- SiH3Cl adsorbed on amorphous HfO2 with 6.7 OH per nm², coverage 0.84 per nm², intact: RPBE-D3//r²SCAN+rVV10 (remark: not checked against measurements; one small patch, and a learned potential made the glass; at best metastable, as a reacted form is lower in r2SCAN+rVV10) adsorption energy, negative when adsorption is favourable -0.43 eV
- Cl⁺ fragment ion production via e⁻ + IrOCl3 → IrOCl2 + Cl⁺ + 2e⁻ in the gas phase: ωB97M-V//ωB97X-D3(BJ) (remark: not checked against measurements) thermodynamic energy threshold E_thr at 0 K 14.99 eV
- cubic Laves phase Al2Ca, (111) single crystal, in-plane transport perpendicular to [10-1], fully diffuse surface scattering (p = 0): r²SCAN + a Boltzmann size-effect model (remark: not checked against measurements; its bulk resistivity comes from a calculation that missed its lab check) electrical resistivity at T = 295 K for a square cross-section interconnect line with 5 nm width 32.9 uOhm cm, electrical resistivity at T = 295 K for a square cross-section interconnect line with 10 nm width 21.0 uOhm cm, electrical resistivity at T = 295 K for a square cross-section interconnect line with 20 nm width 15.1 uOhm cm
- a-In–Ga–Zn–O with cation ratio In:Ga:Zn = 3:1:2, O atom (bonded to 2 In and 1 Ga; 2.89 Å from the defect) at interstitial H (charge +1; as a hydroxyl; nearest metals Zn at 2.4 Å, In at 2.5 Å, In at 2.7 Å, Ga at 3.0 Å and In at 3.0 Å): r2SCAN (remark: such values missed their lab check; a learned potential made the glass; the sign means little, as η is near 1) electric quadrupole coupling constant C_Q of the O-17 nucleus 5.28 MHz, η (EFG) 0.91
- a-In–Ga–Zn–O with cation ratio In:Ga:Zn = 1:2:1, Ga atom (bonded to 4 O; 2.86 Å from the defect) at an O vacancy (charge 0; the missing O was bonded to 1 In and 2 Ga; nearest metals Ga at 1.4 Å, In at 1.7 Å, Ga at 2.9 Å, Zn at 3.3 Å and Ga at 3.4 Å): HSE06 on r²SCAN geometries (remark: such values missed their lab check; a learned potential made the glass) ⁷¹Ga quadrupolar coupling constant C_Q 25.2 MHz
- extra Rh atom in OSG (SiCOH) with a methyl group on every Si, charge state 0, ground-state site in each structural model, averaged over models: r2SCAN (remark: not checked against measurements; the glass is a bond-switching model) solution energy with bulk rhodium as the reference state 3.23 eV, solution energy (atomic Rh reference) -2.18 eV
- Ru(0001) surface carrying 4.0 adsorbed fluorine atoms per nm², with no termination before adsorption, reaction HF(g) → F(surface) + 1/2 H2(g), 0.76 nm² supercell: r²SCAN+rVV10 (remark: this method missed its lab check) cumulative average reaction energy up to this coverage, starting from zero -0.54 eV
- amorphous indium zinc oxide with an atomic In:Zn ratio of 1:2, O atom (neighbours Zn at 2.11 Å (which has 4 O), In at 2.17 Å (4 O), In at 2.31 Å (6 O), In at 2.35 Å (6 O), In at 2.54 Å (4 O); 2.87 Å from the defect) at an O vacancy (charge +1; the missing O was bonded to 4 In; nearest metals In at 1.9 Å, In at 2.0 Å, In at 2.5 Å, Zn at 2.9 Å and In at 3.0 Å): r2SCAN (remark: a learned potential made the glass; it may ionize in a larger cell; this form is never the stable one in HSE06) s-orbital spin population in the atom's PAW sphere 0.010 electrons, atomic p spin population (PAW sphere) 0.094 electrons
- A15 V3Sb (Pm-3n, cubic), DFT-r2SCAN optimised crystal structure: HSE06 (remark: this method found a gap on its coarse mesh, which may be false) product of bulk resistivity and electron mean free path, ρ₀λ, for constant mean free path 46.7 ×10⁻¹⁶ Ω m²
- the product complex of the gas-phase ligand exchange Rh(acac)(cod) + AlH3 → RhH(cod) + AlH2(acac), singlet; acac: acetylacetonate, cod: 1,5-cyclooctadiene: PBE0-D3(BJ)//ωB97X-D3(BJ) (remark: not checked against measurements) H − H(separated reactants) at 298 K -275.5 kJ/mol
- initially pristine wurtzite-phase ZnO (10-10) after 1 O → 2 F exchange at 1.5 O per nm², 1.34 nm² supercell: r²SCAN+rVV10 shift of the vacuum level from the unmodified surface, relative to the potential deep in the slab 0.42 eV
- isolated system of one neutral titanium atom and one neutral technetium atom, lowest electronic state found, classical scattering, repulsive part of the potential, vs. center-of-mass energy: scalar-relativistic LDA (remark: not checked against measurements) MTCS at 100 eV 3.49 Å², MTCS at 300 eV 2.32 Å², MTCS at 1000 eV 1.33 Å², MTCS at 3000 eV 0.673 Å²
- zinc-blende Ge0.5Si0.5, point defect W_Ge: HSE06 free-to-bound emission linewidth at 300 K (hole capture in charge state -1) 0.17 eV
- splitting of Si(CH3)(OH)2–OSiH3 (a cluster mimicking low-k organosilica) at the Si–O bond by H3PO4 and H3O⁺ acting together in water, 3 more waters included explicitly, 1 mol dm⁻³ etchant with its components already associated, proceeds associatively: LC-ωPBE-D3(BJ)/SMD//B3LYP-D4 (remark: this method missed its lab check) Gibbs free energy barrier at 25 °C (largest rise from the reactants or any preceding minimum) 72.6 kJ/mol, common logarithm of the transition-state theory (TST) rate per bond per second with 1 molar pre-associated etchant at 25 °C 0.1
- bare molybdenum(110), reaction Mo(NMe2)4 → Mo(NMe2)3* + NMe2* (Mo(NMe2)4 = tetrakis(dimethylamido)molybdenum) at a full inhibitor layer of aniline (bound by aniline → C6H6N* + ½ H2; 2.6 per nm²), less one molecule per cell,, lateral cell area 1.54 nm², under 10 Pa of gas: transition-state theory on r²SCAN+rVV10 (remark: not checked against measurements; an unconfirmed saddle; its electronic state is in doubt; the product can fall back, so it assumes a further step that takes 1 s; with estimated vibrations) log10 of net reaction events per site per second at 150 °C, disregarding competing reactions -8.7, log10 of net reaction events per site per second at 250 °C, disregarding competing reactions -10.3, log10 of net reaction events per site per second at 350 °C, disregarding competing reactions -11.4
- gas-phase reaction CH3CH2OH + SiH(OSiH3)3 → H2 + Si(OSiH3)3(OCH2CH3), second reactant: a molecular model of a hydride; surface modeled: silica: ωB97X-D3(BJ) molar reaction entropy Δ_rS at T = 298 K and p = 1 bar -48.7 J/(mol K), vibrational zero-point term in Δ_rH -18.8 kJ/mol
- Ge-doped anatase TiO2 (1 Ge replacing Ti per 8 f.u.), stress-free, space group P-42m, the ideal anatase cell's axes a ≤ b, single domain at 0 K and fixed strain: PBEsol (remark: the same calculation in r2SCAN+rVV10 missed its lab check) average static dielectric constant 39.3, static ε_r (E ∥ a) 46.3, static dielectric constant along b 46.3, static relative permittivity along the c axis 25.4
- reaction Al(CH2CHCH2)(N(CH3)2)* → Al(N(CH3)2)* + CH2CHCH2* on Al/Ir-terminated IrAl(110): rev-vdW-DF2 (remark: this method missed its lab check) reaction barrier measured from the adsorbed reactant 0.47 eV
- borophosphosilicate glass with three B and two P to 14 Si (modelled as Si28B6P4O75), reaction B-O + HCl → B-Cl + H-O of one molecule with one B-O bond, at one 1.38 Å bond picked as typical, with the attacked B bonded to 3 O, and the leaving O to 1 B and 1 P at an angle of 142° to the bond, in the product: r²SCAN+rVV10 (remark: the glass is a bond-switching model) Bader atomic charge Q of the attacked boron centre 2.34 e, Bader charge on the leaving O atom -1.44 e, Bader charge q of the Cl from the incoming molecule -0.72 e, Bader charge of the transferred hydrogen 0.67 e
- Al2O3/In0.5Ga0.5As(001) stack (cation-terminated substrate), O atom (bonded to 3 Al at 1.80 to 2.04 Å and 1 In at 2.15 Å; 4.6 Å from the defect's centre; 1.4 Å into the amorphous Al2O3 from the interface) at an O vacancy (charge +2; 4.5 Å into the amorphous Al2O3 from the interface) in a stack: HSE06 ΔSCF (remark: atoms' shifts narrowly missed their lab check; one small model of the interface; the alloy is an ordered stand-in) O 1s CLS vs. the same atom with the defect absent 1.33 eV
- InGaZnO4 (P2/m, monoclinic), v_O-Li_Zn pair, Ga and Zn ordered in rows, charge 0, spin 1/2, on the O site with 3 In and 1 Zn at a mean 2.12 Å, about Cs symmetry, nucleus: Li with 4 O at 1.91 to 2.00 Å, part of the defect, 3.93 Å from the atom with the most spin: PBEsol on HSE06 geometries (remark: this charge is never the stable one) contact hyperfine coupling to the lithium-7 nucleus 0.84 MHz, dipolar HFCC A_dip of ⁷Li (A∥ = A_iso + 2A_dip) 0.58 MHz, ⁷Li quadrupolar coupling constant C_Q -0.14 MHz, atomic spin population (Voronoi partitioning) 0.033 electrons
- H–Si(100)(2×1) with one Si–H bond per dimer atom, N atom (in FN; bonded to F, and to 2 Si of the surface) of reacted NF3 (split into FN (on Si) and 2 × F (on Si)), adsorbed at a surface density of 0.85 × 10¹⁴ per cm²: r²SCAN ΔSCF on r²SCAN+rVV10 geometries (remark: not checked against measurements; other products may be lower; less sure, as electrons probably drifted into a level that the hole pulls down) N 1s XPS peak shift in binding energy, referenced to N with 3 bonded F neighbours in NF3 vapour -10.47 eV, N 1s core-level shift minus its initial-state part, relative to N bonded to 3 F in gas-phase NF3 -4.12 eV
- gaseous Pt(O2CH)2, name: bis(formato)platinum: binary-encounter-Bethe (BEB) theory on Hartree-Fock orbitals with an ωB97M-V threshold (remark: not checked against measurements; Hartree-Fock's electronic state may differ from DFT's) total electron ionization (EI) cross-section maximum 13.8 Å², peak position of the electron-impact ionization cross section 94 eV
- gaseous RuH2Cl2, name: dichlorodihydridoruthenium: B2GP-PLYP-D3(BJ)//ωB97X-D3(BJ) (remark: not checked against measurements) first vertical ionization energy 9.97 eV, adiabatic ionization potential with rearrangement of the cation 9.14 eV, EA (vertical) 2.40 eV, electron affinity E(optimized neutral) − E(optimized anion) 2.65 eV, first VDE of the corresponding monoanion 2.92 eV